Simulation summary

the 180° domain wall on (31-40) in wurtzite AgI, an IDB* with a kink every 3½ cells, whose step moves those kinks; r²SCAN+rVV10 (remark: not checked against measurements); change in polarization across the wall: 43.6 μC/cm²
180° domain wall of (010) orientation in HfO2 in its polar orthorhombic Pca2_1 structure, with the tetragonal pattern reversed and the polar layers shifted by half a cell, at -2% biaxial strain across the polar axis; PBEsol (remark: not checked against measurements); change in polarization across the wall (with oxygen staying in its cation tetrahedron): 120.9 μC/cm²
180° domain wall of (100) orientation in Hf0.5Zr0.5O2 in its polar orthorhombic Pca2_1 structure, with the tetragonal pattern reversed and the polar layers shifted by half a cell, cations ordered in planes that alternate along c; r²SCAN+rVV10 (remark: not checked against measurements); change in polarization across the wall (with oxygen staying in its cation tetrahedron): 107.8 μC/cm²; expansion across the wall: -12 pm
180° polarization domain wall on (10-10) in wurtzite-structure CdSe, the zigzag inversion boundary IDB*, at -3% biaxial strain across the polar axis; r²SCAN+rVV10 (remark: not checked against measurements); change in polarization across the wall: 108.8 μC/cm²
180° domain wall of (010) orientation in ZrO2 in its polar orthorhombic Pca2_1 structure, with the tetragonal pattern reversed and the polar layers shifted by half a cell; PBEsol (remark: not checked against measurements); change in polarization across the wall (with oxygen staying in its cation tetrahedron): 108.8 μC/cm²
180° (10-10) domain wall in the R3c phase of LiNbO3, the X wall, at -3% biaxial strain across the polar axis; r²SCAN+rVV10 (remark: not checked against measurements); change in polarization across the wall: 179.8 μC/cm²; expansion across the wall: 1 pm; largest Bloch-like polar displacement in the wall: 0.000 Å
(011) wall between head-to-tail 90° domains in the polar o-phase (Pca21) of Hf0.75Zr0.25O2, a twin that exchanges b and c, by the operation (a,c,-b), cations ordered with one Zr in each 12-atom cell; r²SCAN+rVV10 (remark: not checked against measurements); change in polarization across the wall (with oxygen staying in its cation tetrahedron): 76.6 μC/cm²; expansion across the wall: 8 pm
the 180° domain wall on (10-10) in wurtzite CuI, the zigzag inversion boundary IDB*; r²SCAN+rVV10 (remark: not checked against measurements); change in polarization across the wall: 53.3 μC/cm²